Simulation summary

According to DFT-HSE06, a (1 1 0) slab of AgBiSn (space group I4mm, tetragonal) (d_slab = 11.9 Å) has a work function of 4.1 eV.